DFT results

According to a dielectric-dependent hybrid+SOC, the LaAl0.5In0.5O3/KNbO3 heterojunction, coherently strained to (001)-oriented KNbO3 has a valence band step from the second layer to the first layer of -0.267 eV, a calculated band gap Eg of the first layer of 6.160 eV and a calculated band gap Eg of the second layer of 2.889 eV.
At the HSE06+SOC level, the CdSSe (Se content 62.5%)/In0.3125Ga0.6875P0.125Sb0.875 heterojunction, coherently strained to (110)-oriented InAs shows a valence band step from the second layer to the first layer of -1.649 eV, a calculated band gap Eg of the first layer of 1.527 eV and a calculated band gap Eg of the second layer of 0.426 eV.
According to a dielectric-dependent hybrid+SOC, the PbSnO3/Sr0.5Ca0.5Hf0.75Sn0.25O3 heterojunction, coherently strained to (001)-oriented SrSnO3 has a valence band step from the second layer to the first layer of 1.115 eV, a calculated band gap Eg of the first layer of 3.012 eV and a calculated band gap Eg of the second layer of 6.606 eV.
At the a dielectric-dependent hybrid+SOC level, the LaScO3/BaSn0.75Ti0.25O3 heterojunction, coherently strained to (001)-oriented LaScO3 shows a valence band step from the second layer to the first layer of 0.235 eV, a calculated band gap Eg of the first layer of 6.168 eV and a calculated band gap Eg of the second layer of 4.485 eV.
According to a dielectric-dependent hybrid+SOC, the BiScO3/KNbO3 heterojunction, coherently strained to (001)-oriented GdScO3 has a valence band step from the second layer to the first layer of 0.714 eV, a calculated band gap Eg of the first layer of 3.573 eV and a calculated band gap Eg of the second layer of 2.932 eV.
At the a dielectric-dependent hybrid+SOC level, the β-(Al0.375Ga0.625)2O3/β-AlGaO3 heterojunction, coherently strained to (001)-oriented β-(Al0.375Ga0.625)2O3 (remark: this method failed a lab check: barrier for holes) shows a valence band step from the second layer to the first layer of 0.063 eV.
According to HSE06+SOC, Cd0.25Zn0.75O/Cd0.0625Zn0.9375O on In0.3125Ga0.6875N(0001) (remark: this method failed a lab check: barrier for holes) has a valence band step from the second layer to the first layer of 0.047 eV.
At the a dielectric-dependent hybrid+SOC level, the BiInO3/KTaO3 heterojunction, coherently strained to (001)-oriented LaScO3 shows a valence band step from the second layer to the first layer of 0.628 eV, a calculated band gap Eg of the first layer of 3.501 eV and a calculated band gap Eg of the second layer of 3.646 eV.
According to a dielectric-dependent hybrid+SOC, LaAl0.5Sc0.5O3/KTaO3 on SrTiO3(001) has a valence band step from the second layer to the first layer of 0.127 eV, a calculated band gap Eg of the first layer of 6.456 eV and a calculated band gap Eg of the second layer of 3.854 eV.
At the a dielectric-dependent hybrid+SOC level, the Ba0.5Pb0.5Hf0.25Sn0.75O3/Sr0.5Pb0.5Sn0.75Ti0.25O3 heterojunction, coherently strained to (001)-oriented Sr0.5Pb0.5Sn0.75Ti0.25O3 shows a valence band step from the second layer to the first layer of -0.389 eV, a calculated band gap Eg of the first layer of 4.287 eV and a calculated band gap Eg of the second layer of 3.965 eV.
According to a dielectric-dependent hybrid+SOC, the β-(Al0.125Ga0.875)2O3/β-Ga2O3 heterojunction, coherently strained to (010)-oriented β-(Al0.125Ga0.875)2O3 (remark: this method failed a lab check: barrier for holes) has a valence band step from the second layer to the first layer of 0.030 eV.
At the a dielectric-dependent hybrid+SOC level, the SrZrO3/LaScO3 heterojunction, coherently strained to (001)-oriented SrZrO3 shows a valence band step from the second layer to the first layer of -0.545 eV, a calculated band gap Eg of the first layer of 5.925 eV and a calculated band gap Eg of the second layer of 6.090 eV.
At the a dielectric-dependent hybrid+SOC level, the LaScO3/LaInO3 heterojunction, coherently strained to (001)-oriented PbZrO3 shows a valence band step from the second layer to the first layer of -0.086 eV, a calculated band gap Eg of the first layer of 6.038 eV and a calculated band gap Eg of the second layer of 4.772 eV.
At the a dielectric-dependent hybrid+SOC level, the Ba0.5Sr0.5Hf0.25Sn0.75O3/Ba0.5Sr0.5Zr0.25Ti0.75O3 heterojunction, coherently strained to (001)-oriented KTaO3 shows a valence band step from the second layer to the first layer of -0.704 eV, a calculated band gap Eg of the first layer of 5.220 eV and a calculated band gap Eg of the second layer of 3.508 eV.
At the a dielectric-dependent hybrid+SOC level, the Ba0.5Sr0.5Sn0.5Ti0.5O3/KNbO3 heterojunction, coherently strained to (001)-oriented SrTiO3 shows a valence band step from the second layer to the first layer of -0.235 eV, a calculated band gap Eg of the first layer of 5.354 eV and a calculated band gap Eg of the second layer of 2.983 eV.
At the a dielectric-dependent hybrid+SOC level, the β-Al0.25In0.25Ga1.5O3/β-(Al0.125Ga0.875)2O3 heterojunction, coherently strained to (−201)-oriented β-Ga2O3 (remark: this method failed a lab check: barrier for holes) shows a valence band step from the second layer to the first layer of 0.104 eV.